First-principles data

Within r²SCAN, an As dangling bond (backed by two Ga and one Al) with added F near the interface of Al2O3 on As-terminated GaAs(001) (1.0 Å into the GaAs from interface 2, the lower As-terminated (001) face of GaAs against Al2O3) (remark: one site in one model; the site was built around H, so may be tight; a lower structure may be missing; the passivant doesn't stay bonded at the defect; includes a wider rearrangement of the stack; the defect moves or rebonds away from this site; not checked against measurements) is found to have an E$_{B}$ for F relative to F_i 8.9 Å into GaAs (E$_{F}$ at GaAs VBM, E$_{B}$ > 0 bound) of 0.97 eV and a dissociation energy to interstitial F 8.9 Å inside the GaAs, Fermi level at the middle of the GaAs band gap of 1.40 eV.